DFT results

We ran scalar-relativistic MP2 on the S–Ca pair (neutral atoms, isolated) (lowest electronic state found, classical scattering by the repulsive part of the potential, by centre-of-mass energy) (remark: not checked against measurements; less sure, as one determinant describes the pair poorly) and found that its momentum-transfer cross section (at 100 eV) is 3.39 Å², its momentum-transfer cross section (at 300 eV) is 1.97 Å², its momentum-transfer cross section (at 1000 eV) is 0.866 Å² and its momentum-transfer cross section (at 3000 eV) is 0.376 Å². We ran scalar-relativistic CCSD(T) on the V–Nb pair (neutral atoms, isolated) (lowest electronic state found, classical scattering by the repulsive part of the potential, by centre-of-mass energy) (remark: not checked against measurements) and found that its momentum-transfer cross section (at 100 eV) is 3.58 Å². When an isolated pair of neutral H and Br atoms (lowest electronic state found, classical scattering by the repulsive part of the potential, by centre-of-mass energy) is calculated with scalar-relativistic r2SCAN (remark: not checked against measurements), the momentum-transfer cross section (at 100 eV) is 0.920 Å², the momentum-transfer cross section (at 300 eV) is 0.404 Å², the momentum-transfer cross section (at 1000 eV) is 0.141 Å² and the momentum-transfer cross section (at 3000 eV) is 0.0450 Å². We ran scalar-relativistic Hartree-Fock on an isolated pair of neutral K atoms (lowest electronic state found, classical scattering by the repulsive part of the potential, by centre-of-mass energy) (remark: not checked against measurements) and found that its momentum-transfer cross section (at 100 eV) is 4.02 Å², its momentum-transfer cross section (at 300 eV) is 2.12 Å², its momentum-transfer cross section (at 1000 eV) is 0.946 Å² and its momentum-transfer cross section (at 3000 eV) is 0.408 Å². When the Si–Hg pair (neutral atoms, isolated) (lowest electronic state found, classical scattering by the repulsive part of the potential, by centre-of-mass energy) is calculated with scalar-relativistic CCSD(T) (remark: not checked against measurements), the momentum-transfer cross section (at 100 eV) is 4.13 Å², the momentum-transfer cross section (at 300 eV) is 2.58 Å² and the momentum-transfer cross section (at 1000 eV) is 1.35 Å². We ran scalar-relativistic LDA on the O–Hg pair (neutral atoms, isolated) (lowest electronic state found, classical scattering by the repulsive part of the potential, by centre-of-mass energy) (remark: not checked against measurements) and found that its momentum-transfer cross section (at 100 eV) is 3.08 Å², its momentum-transfer cross section (at 300 eV) is 1.89 Å², its momentum-transfer cross section (at 1000 eV) is 0.987 Å² and its momentum-transfer cross section (at 3000 eV) is 0.479 Å². We ran scalar-relativistic ωB97M-V on the Ni–Cu pair (neutral atoms, isolated) (lowest electronic state found, classical scattering by the repulsive part of the potential, by centre-of-mass energy) (remark: not checked against measurements) and found that its momentum-transfer cross section (at 100 eV) is 3.37 Å², its momentum-transfer cross section (at 300 eV) is 2.11 Å², its momentum-transfer cross section (at 1000 eV) is 1.11 Å² and its momentum-transfer cross section (at 3000 eV) is 0.580 Å². We ran scalar-relativistic PBE0 on an isolated pair of neutral Se and I atoms (lowest electronic state found, classical scattering by the repulsive part of the potential, by centre-of-mass energy) (remark: not checked against measurements) and found that its momentum-transfer cross section (at 100 eV) is 5.19 Å², its momentum-transfer cross section (at 300 eV) is 3.21 Å², its momentum-transfer cross section (at 1000 eV) is 1.77 Å² and its momentum-transfer cross section (at 3000 eV) is 0.923 Å². When the Te–La pair (neutral atoms, isolated) (lowest electronic state found, classical scattering by the repulsive part of the potential, by centre-of-mass energy) is calculated with scalar-relativistic PBE0 (remark: not checked against measurements), the momentum-transfer cross section (at 100 eV) is 6.41 Å², the momentum-transfer cross section (at 300 eV) is 3.95 Å², the momentum-transfer cross section (at 1000 eV) is 2.16 Å² and the momentum-transfer cross section (at 3000 eV) is 1.14 Å². When the He–Zn pair (neutral atoms, isolated) (lowest electronic state found, classical scattering by the repulsive part of the potential, by centre-of-mass energy) is calculated with scalar-relativistic LDA (remark: not checked against measurements), the momentum-transfer cross section (at 100 eV) is 1.24 Å², the momentum-transfer cross section (at 300 eV) is 0.584 Å², the momentum-transfer cross section (at 1000 eV) is 0.230 Å² and the momentum-transfer cross section (at 3000 eV) is 0.0831 Å². When an isolated pair of neutral Tc and Tl atoms (lowest electronic state found, classical scattering by the repulsive part of the potential, by centre-of-mass energy) is calculated with scalar-relativistic PBE0 (remark: not checked against measurements), the momentum-transfer cross section (at 100 eV) is 5.62 Å², the momentum-transfer cross section (at 300 eV) is 3.60 Å², the momentum-transfer cross section (at 1000 eV) is 2.08 Å² and the momentum-transfer cross section (at 3000 eV) is 1.17 Å². When the F–Si pair (neutral atoms, isolated) (lowest electronic state found, classical scattering by the repulsive part of the potential, by centre-of-mass energy) is calculated with scalar-relativistic PBE0 (remark: not checked against measurements), the momentum-transfer cross section (at 100 eV) is 2.07 Å², the momentum-transfer cross section (at 300 eV) is 1.17 Å², the momentum-transfer cross section (at 1000 eV) is 0.477 Å² and the momentum-transfer cross section (at 3000 eV) is 0.191 Å².